SOGGA11 gives O on the N site in tetragonal YZr4N4 (yttrium zirconium nitride) [#87] (on 1 of 16 sublattice sites) (remark: doubtful: it includes the strain energy of another functional's geometry) a substitution energy of -0.9 eV.
r2SCAN gives a neutral missing Ba atom (next to 8 Ba, 3 Ge and 4 Sn) in monoclinic Ba2SnGe (barium tin germanide) [#11] (32-atom supercell, referenced to the pure elements) a defect formation energy of 2.3 eV.
r2SCAN predicts that Mn on the Ni site (4-fold site) in tetragonal Y2RuNi3Si4 (yttrium ruthenium nickel silicide) [#115] (on 1 of 12 sublattice sites) has a D(E) averaged from about 0.4 eV below to about 0.4 eV above E_F of 0.386 states/eV per atom, a spin polarization near the Fermi level of -4.82 %, a cell spin magnetic moment of 2.599 μ_B and a max. atomic spin moment m_s of 3.026 μ_B.
PBEsol gives the (11-20) surface of Mn4ZnGaC2 [P-6m2] (5.7 Å film) a mean nearest-neighbour (NN) spacing of 2.039 Å, a slab thickness between the outermost nuclei of 4.268 Å and a shortest interatomic distance d_min of 1.848 Å.
PET-OMAD-S (machine-learned potential) predicts that the (1 0 0) surface plane of orthorhombic CaAuIn intermetallic [#62] (t_film = 7.3 Å) has a surface formation energy of 0.8 J m-2.
PBEsol gives monoclinic Mg11YCu intermetallic [#12] a formation enthalpy of 0.0 eV per atom.
HSE06 predicts that the rhombohedral Sc2SeS(11-20) surface [#160] (t_film = 10.9 Å) has a workfunction of 3.1 eV.
SCAN+rVV10 gives a neutral Zr-on-Sb antisite (9-fold site) in Zr2GaSb3 [P-4m2] (24-atom cell) a D(E) averaged from about 0.4 eV below to about 0.4 eV above E_F of 0.511 states/eV per atom.